Computed values

bare monoclinic-phase HfO2 (-111) substrate, surface Hf atom (bonded to 5 O, and to Cl of the adsorbate; 0.8 Å below the adsorbate-free surface's top heavy atom) beside the adsorbed product of the step TiCl3* → TiCl2* + Cl* (earlier: TiCl4 dissociates at its bond to Cl), surface concentration Γ = 0.76 nm⁻²
functional: r2SCAN ΔSCF on r2SCAN+rVV10 geometries
remark: its lab check passed, but had no case like this; the product may have lower forms; less sure for a transition metal in a compound
hafnium 4f7/2 core-electron binding energy shift (ΔCEBE) from the same level in the substrate: 0.04 eV
initial-state contribution to the Hf 4f7/2 core-level shift relative to the substrate peak: -0.13 eV
Hf 4f7/2 XPS shift due to final-state effects, measured from the substrate's own peak: 0.17 eV